DFT results

| compound | space group | theory | remark | result |
|---|---|---|---|---|
| NaHgCl3 | Pnma | r2SCAN+rVV10 | - | electron density-of-states effective mass 0.57 m_e; effective density of states in the conduction band at room temperature 1.1e+19 per cm³; E_CB2 − E_CB1 0.36 eV; mh 2.8 m_e; hole density-of-states effective mass 4.5 m_e; NV (300 K) 2.4e+20 per cm³ |
| Rb₃PmSm₂S₆ | C2/m | r2SCAN+rVV10 | - | minimum samarium–sulfur bond distance d_min 2.82 Å; minimum promethium–sulfur bond distance d_min 2.84 Å; minimum rubidium–sulfur bond distance d_min 3.31 Å |
| Ta6MnRu5 | Immm | r2SCAN | - | magnitude of the spin contribution to the manganese magnetic moment in the presence of SOC 1.98 Bohr magnetons |
| Y₂SiBr₂ | R3̄m | r2SCAN | - | non-SOC r2SCAN band gap 0.23 eV |
| Rb₂(HF)(BF₄)F | Cm | r2SCAN | - | magnitude of e²qQ/h at the B site 0.217 MHz; highest nuclear quadrupole resonance frequency of boron 0.113 MHz; hydrogen electric field gradient (Vzz) 1.07 ×10²¹ V/m²; η of the EFG at H 0.01; magnitude of e²qQ/h at the H site 0.074 MHz; highest nuclear quadrupole resonance frequency of hydrogen 0.056 MHz |
| C₅H₆S₄ | C2/c | HSE06 | - | calculated band gap 2.98 eV |
| Y2Ir2Cu | Immm | r2SCAN | - | maximum ρλ over the transport axes 17.3 ×10⁻¹⁶ Ω m² |
| CaSc₄In₅ | P4/mmm | r2SCAN | - | spectral extent of optical hyperbolicity 0.00 eV; interband ε2 averaged over 800–2500 nm 35 |
| Fe₁₃Ga₉ | C2/m | r2SCAN | - | net magnetization 1.48 μ_B/atom |
| Tl₂In₃I₅ | C2/m | r2SCAN+rVV10 | - | B0 18 GPa |
| CsPaSe2 | P21/m | r2SCAN+rVV10 | - | plasma energy ħω_p 0.66 eV; Fermi velocity vF (rms) 0.98 ×10⁵ m/s; ρλ 143 ×10⁻¹⁶ Ω m²; lowest free-carrier plasma energy 0.28 eV; ωp,max 0.93 eV; ρ0λ along the best axis 74.9 ×10⁻¹⁶ Ω m² |
| Mg2CdZn2S5 | I-4m2 | r2SCAN | - | ∂Eg/∂p 56.5 meV/GPa; calculated ∂Eg/∂(ln V) -3.77 eV; calculated volume deformation potential of the minimum direct band gap -3.77 eV; bulk modulus B 66.7 GPa |
| Na₂YbNb₂O₇ | Imm2 | r2SCAN | - | formation energy -2.80 eV/atom |
| Tl₂AgUBr₈ | P2/m | HSE06 | - | calculated smallest direct band-gap energy Eg,dir 1.79 eV |
| CsK2Sb | Fm-3m | r2SCAN + SOC | - | energy separation between the VBM and the split-off band 0.49 eV; spin-splitting energy ΔE (VB) 0.00 meV; spin-splitting coefficient αVB 0.00 eV Å; SOC-induced conduction-band spin splitting 0.00 meV; spin-splitting strength α in the conduction band 0.00 eV Å |
| Mg₂SnSe₄ | Pnma | r2SCAN+rVV10 | - | B0 48 GPa |
| HfGa₂Al₈ | Immm | r2SCAN | - | interband imaginary permittivity ε″ at 3 eV 23; interband imaginary permittivity ε″ at 5 eV 5.4 |
| La6Ti3S14 | P3 | HSE06 | - | calculated band gap 1.10 eV |
| Mg₃₀ZnFeO₃₂ | P4/mmm | HSE06 | - | maximum absolute site-projected moment within Fe spheres 3.43 Bohr magnetons |
| Ti₆NbZn | P4/mmm | r2SCAN | - | Js 0.31 T; electron spin polarisation at εF 15 % |
| HfPd₆Zn | P4/mmm | r2SCAN | metallic, and in good metals electrons carry most of the heat | bulk-to-shear modulus ratio 3.14; speed of sound (longitudinal) 4.61 km/s; transverse wave speed cT 2.18 km/s; average sound velocity 2.45 km/s; ΘD 295 K; κph,min 0.81 W/(m·K) |
| C₂H₅IN₆PbS | P2₁/c | r2SCAN+rVV10 | - | iodine 5p occupation number per atom 5.5; occupied I 5p band center relative to the valence band maximum -1.40 eV |
| C₁₀H₁₀Cl₄CuN₂S | P1̄ | r2SCAN+rVV10 | - | copper electric field gradient (Vzz) -10.9 ×10²¹ V/m²; η of the EFG at Cu 0.15; magnitude of e²qQ/h at the Cu site 58.2 MHz; highest nuclear quadrupole resonance frequency of copper 29.2 MHz; sulfur electric field gradient (Vzz) -21.3 ×10²¹ V/m²; η of the EFG at S 0.90 |
| Hf₄Rh₁₂P | Im3̄m | r2SCAN | - | minimum rhodium–phosphorus bond distance d_min 2.17 Å; NN Rh–Rh separation 2.71 Å; minimum hafnium–rhodium bond distance d_min 2.83 Å |
| TlHfPS₅ | P1̄ | r2SCAN+rVV10 | - | hole effective mass at 17° from [11̄1̄] 1.1 m_e; hole effective mass at 24° from [110] 2.5 m_e; hole effective mass at 14° from [11̄1] 4.1 m_e |
| B19 WIr | - | r2SCAN | - | tungsten electric field gradient (Vzz) -13.7 ×10²¹ V/m²; η of the EFG at W 0.45 |
| LaCoIn5 | P4/mmm | r2SCAN | - | volume per atom 23.6 A^3/atom |
| Ca₂AcPaSb₄ | P2/m | r2SCAN+rVV10 | - | avg. Bader vol. (Ca) 15.5 Å³; avg. Bader vol. (Ac) 27.0 Å³; avg. Bader vol. (Pa) 24.3 Å³; avg. Bader vol. (Sb) 45.9 Å³ |
| Ti₄AuC₂P | P6̄m2 | r2SCAN | - | interband imaginary permittivity ε″ at 0.5 eV 61; interband imaginary permittivity ε″ at 0.75 eV 40; interband imaginary permittivity ε″ at 1 eV 37; interband imaginary permittivity ε″ at 1.25 eV 28; interband imaginary permittivity ε″ at 1.5 eV 19; interband imaginary permittivity ε″ at 2 eV 12 |
| Ti₃RhN | Pm3̄m | r2SCAN | - | interband imaginary permittivity ε″ at 3 eV 21; interband imaginary permittivity ε″ at 5 eV 8.9 |
| Sc₅Co₄In | P4/mmm | r2SCAN | - | volume-normalized absorption cross section of a small nanosphere in water (400–700 nm) 12 μm²/μm³; volume-normalized absorption cross section of a small nanosphere in water (700–1350 nm) 6.9 μm²/μm³ |
| β-VO(SO4) | Pnma | r2SCAN+U | - | mean Bader effective charge QB of V 2.23 e; mean Bader effective charge QB of S 4.14 e; mean Bader effective charge QB of O -1.27 e |